DFT results

K2HgSiSe4 (I-4, no. 82) | MS2 | theoretical minimum direct band gap: 1.916 eV
SiGeO4 (Cmmm, no. 65), -2.25% biaxial strain in the (001) plane | LDA | theoretical minimum direct band gap: 3.374 eV
Sn3SiO8 (Pmmm, no. 47) | PBE | theoretical minimum direct band gap: 0.844 eV
In8P7As (Cm, no. 8) | HSE06@PBE | theoretical minimum direct band gap: 1.115 eV